Simulation summary

| Compound | Space group | System | Functional | Result |
|---|---|---|---|---|
| SrCuP | P-6m2 | - | DFT (PBEsol) | density of states within about 0.2 eV of the Fermi level 0.262 states/eV per atom; mean Fermi velocity 3.396 10⁵ m/s; shear modulus (Hill average) 48.57 GPa; Young's modulus (Hill average) 119.4 GPa; elastic constant C11 163.4 GPa; elastic constant C12 47.51 GPa |
| YAu2Mg2 | I4/mmm, no. 139 | at the lattice parameters of YAu2Al2 | MS-B86bl | density of states within about 0.2 eV of the Fermi level 0.520 states/eV per atom |
| NbV2 | Fd-3m, no. 227 | - | optB88-vdW | density of states within about 0.2 eV of the Fermi level 1.450 states/eV per atom; shear modulus (Hill average) 25.54 GPa; Young's modulus (Hill average) 73.33 GPa; elastic constant C11 220.6 GPa; elastic constant C12 172.9 GPa; elastic constant C44 26.73 GPa |
| Au4InSn3 | Pmm2, no. 25 | at the lattice parameters of Au4AgSn3 | DFT (PBEsol) | density of states within about 0.2 eV of the Fermi level 0.314 states/eV per atom |